Crystal, Space group, System, Method, Remark, Result
gas-phase dissociation FeCp(CO)2⁻ → Fe(CO)2⁻ + Cp, -, -, ωB97M-V//ωB97X-D3(BJ), not checked against measurements; the double hybrid and the other functionals disagree; a ground state's spin is unsure; spin-contaminated, 0 K dissociation energy 3.98 eV
HfO2/SiO2 on Si(110), -, "O atom (bonded to 2 Si at 1.60 to 1.69 Å with an angle of 140°; 3.3 Å from the defect's centre; 0.7 Å into the amorphous SiO2 from the Si/SiO2 interface at the channel's upper face) at a Si dangling bond (backed by three Si, a centre of the Pb family) (charge -1; 0.4 Å into the Si from the Si/SiO2 interface at the channel's upper face) in a stack", r2SCAN ΔSCF on HSE06 geometries, atoms' shifts narrowly missed their lab check; one small model of the interface, O 1s BE shift vs. the mean BE inside defect-free a-SiO₂ on the channel's top surface -0.87 eV
aqueous [Ru(OH)3(H2O)3]⁺, -, "octahedral, triplet", B3LYP-D4/C-PCM with 12 explicit outer waters, -, average ruthenium–hydroxide bond distance 1.931 Å; average Ru–OH₂ bond length 2.085 Å; average number of HBs donated to the outer solvating waters 8; mean number of hydrogen bonds donated to the solute by outer-shell water molecules 4
cubic Rh, "Fm3̄m, no. 225", "freestanding 1.14 nm thick membrane with (100) surface orientation, made, 6 atomic layers thick, top surface covered by an ordered nitrogen overlayer at 6.9 atoms nm⁻², T = 300 K, current ∥ [001]", PBEsol on rescaled r2SCAN geometries, not checked against measurements, G_ball/W (ΔEF = -0.2 eV) 20.6 G₀/nm; G_ball/W (ΔEF = -0.1 eV) 21.0 G₀/nm; G_ball/W (ΔEF = +0.1 eV) 22.4 G₀/nm; G_ball/W (ΔEF = +0.2 eV) 21.7 G₀/nm
hydroxylated α-Al₂O₃(0001) surface with 15.3 bridging OH groups per nm², -, "N atom (in C4H12NSi; bonded to 2 C and Si; accepting an H bond from O) of the adsorbed product of the step O-H* + SiH2(NEt2)2 → O-SiH2(NEt2)* + HNEt2, adsorbate coverage of 0.73 per nm²", r2SCAN ΔSCF on r2SCAN+rVV10 geometries, not checked against measurements; the product may have lower forms, core-level N 1s binding-energy shift (relative to N bonded to 2 C and Si in gaseous SiH2(NEt2)2) -0.73 eV; initial-state part of the N 1s shift (relative to N bonded to 2 C and Si in gaseous SiH2(NEt2)2) 0.03 eV; final-state (screening) part of the N 1s shift (relative to N bonded to 2 C and Si in gaseous SiH2(NEt2)2) -0.76 eV
amorphous SiO₂ surface with an OH density of 4.1 nm⁻², -, "tetrakis(dimethylamido)molybdenum adsorbed on a full inhibitor layer of acetic acid (bound by AcOH + OH* → C2H3O2* + H2O; 3.4 per nm²), 1.45 nm² supercell, gas pressure 10 Pa", transition-state theory on HSE06-D3(BJ)//r2SCAN+rVV10, not checked against measurements; one patch of a glass that a learned potential made; the slab has a lower form; with estimated vibrations, "log10 θeq of the intact molecule at 250 °C, neglecting reactions -14.0"
single adatom of W on Cu(100) with one quarter of its top-layer sites taken by Al, -, -, transition-state theory on PBEsol with r2SCAN+rVV10's prefactor, "not checked against measurements; the adatom is metastable, as it's lower once it enters or rearranges the surface; probably depends on the cell's size; functionals disagree on its spin; the added element's arrangement is assumed; the prefactor is assumed, and may be tenfold off", "kex per path, adatom ↔ surface atom (T = 25 °C) 8.8e+06 s⁻¹; kex per path, adatom ↔ surface atom (T = 100 °C) 1.1e+08 s⁻¹; kex per path, adatom ↔ surface atom (T = 250 °C) 2e+09 s⁻¹; kex per path, adatom ↔ surface atom (T = 400 °C) 9.7e+09 s⁻¹"
baddeleyite-type HfO₂, -, "magnesium-on-hafnium substitution, at the chemical-potential limit giving the lowest formation energy, Δμ(Mg) = -4.85 eV, Δμ(Hf) = -9.21 eV (elemental references)", r2SCAN with HSE06 band edges + a polaron self-interaction correction, not checked against measurements, defect formation energy at the valence band maximum (q = -1) 4.35 eV
gaseous CrO(OH)⁺, -, "triplet, cation of: hydroxooxochromium", ωB97X-D3(BJ), -, Cr Hirshfeld charge 1.20 e; Hirshfeld charge q of the O atom bonded only to the central Cr -0.16 e; Hirshfeld charge on the hydroxyl group -0.05 e; Cr Hirshfeld spin population 2.23; Hirshfeld ρs of the terminal O at the central Cr -0.27; Hirshfeld spin population of the OH ligand 0.04
aqueous cleavage of the B-O bond of [B(OH)2F-OSiH3]⁻ (a cluster model of borosilicate glass) by water, -, "3 further explicit waters, in pure water, dissociative path", r2SCAN-D4/SMD//B3LYP-D4, this method missed its lab check, Gibbs free energy of activation ΔG‡ at 25 °C for the greatest climb from the reactants or any previously reached minimum 49.5 kJ/mol; lg(k/s⁻¹) per bond from Eyring theory in pure H2O at 25 °C 4.1
amorphous In-Ga-Zn oxide (In:Ga:Zn = 1:1:4), -, "In atom (bonded to 5 O; 3.86 Å from the defect) at interstitial H (charge +1; as a hydroxyl; nearest metals Zn at 2.3 Å, Zn at 2.4 Å, Zn at 2.4 Å, In at 2.5 Å and Zn at 2.6 Å)", r2SCAN, "not checked against measurements; a learned potential made the glass; includes a lasting rearrangement of the glass; without the cell's charged background, about 0.2 eV higher per unit of positive charge; with the core hole its sign may differ", "ΔEB(In 1s, initial state) with respect to the pristine-film In average 0.13 eV; In 1s BE shift (initial state only, same atom, defective minus pristine) -0.04 eV"
SnO2 (P42/mnm) with F on 1.56% of the O sites (8.6×10²⁰ cm⁻³), -, "periodic array of neutral dopants, at the undoped r2SCAN lattice, no spin-orbit coupling", HSE06 on r2SCAN geometries, this method missed its lab check, "rigid-band blue shift of the absorption edge of the undoped host at the same electron density 1.295 eV; electron optical mass (pristine host, rigid-band model, same carrier concentration) 0.361 m_e; unscreened plasma energy of the undoped host in the rigid-band approximation at the same electron concentration 1.81 eV"